DFT results

According to RPBE//rev-vdW-DF2, the step in which adsorbed N2H4 and adsorbed Cl react to give adsorbed NH2NH and adsorbed HCl on Mo(110) (remark: not checked against measurements) has a ΔrE for separately adsorbed species of 1.15 eV. According to optB88-vdW//rev-vdW-DF2, the formation of Mo(PF3)3* and PF3* from Mo(PF3)4* on (10-11)-oriented hexagonal MoSi2 with a terminating Si layer (remark: this method puts whole depositions too far uphill) has a ΔrE for separately adsorbed species of -1.43 eV. According to rev-vdW-DF2, the reaction CCH2CHC* → CCHCHC* + H* on Ir(211) (remark: not checked against measurements) has a ΔrE for separately adsorbed species of -0.28 eV. At the r2SCAN+rVV10//rev-vdW-DF2 level, loss of H from the side group of cyclo[C(CH(CH3)2)CHCHC(CH3)(O)CHCH]* to the surface, giving cyclo[C(C(CH3)2)CHCHC(CH3)(O)CHCH]* + H*, on Ru(10-11) (remark: not checked against measurements) shows a ΔrE for separately adsorbed species of -0.60 eV. According to r2SCAN+rVV10, the etch step (*N)HfF3 + HF(g) → *NH + HfF4(g) (HF breaking the last Hf-N back bond; once the site has reacted with 2 HF; Hf in place of the reacting Si atom; the site also has a dative bond to *NH2) on β-Si3N4(0001) with 6.0 NH2 and 6.0 NH per nm² (1.50 nm² cell) (remark: not checked against measurements) has an E_rxn (non-interacting products minus non-interacting reactants) of 0.54 eV. According to rev-vdW-DF2, decomposition of surface-bound CH3CH2CH to CH3CH2C* and H* on Ru/Si-terminated CsCl-type RuSi (110) (remark: not checked against measurements) has a ΔrE for separately adsorbed species of -0.13 eV. According to r2SCAN+rVV10//rev-vdW-DF2, C2H4(ads) → CH2CH(ads) + H(ads) on the W(110) surface (remark: not checked against measurements) has a ΔrE for separately adsorbed species of -0.75 eV. According to ωB97M-V//r2SCAN+rVV10, the reaction [C5H7O2]* + Hf(OtBu)4 → OtBu* + [C5H7O2]Hf(OtBu)3* (Hf(OtBu)4 = tetrakis(tert-butoxo)hafnium) at a full inhibitor layer of acetylacetone (enol) (bound by Hacac + OH* → C5H7O2* + H2O; 3.3 per nm²), less one molecule per cell, on a-HfO2 with an OH site density of 6.7 sites/nm² (slab cell with a surface area of 1.19 nm²) (remark: not checked against measurements; one patch of a glass that a learned potential made) has a ΔE, separated reactants → adsorbed products of 0.01 eV.